DFT results

Within GGA-PBE, C2Si3 (#8) (uniaxial [010] strain of +1.6%, laterally clamped) is found to have a nearest-neighbor distance averaged over all atoms of 1.865 angstrom, a shortest bond length from Si to its first coordination sphere of 1.857 angstrom and a maximum distance from Si to its first-shell neighbors of 2.396 angstrom.